Compound; System; Method; Remark; Bader charge on the attacked Nb atom [e]; QTAIM charge of the leaving O atom [e]
amorphous phase of Nb₂O₅; reaction Nb-O + HF → Nb-F + H-O of one molecule with one Nb-O bond, at one 1.88 Å bond picked for a low product, with the attacked Nb bonded to 5 O, and the leaving O to 2 Nb at an angle of 99° to the bond, before the molecule comes; r2SCAN+rVV10; a learned potential made the glass; 2.70; -1.07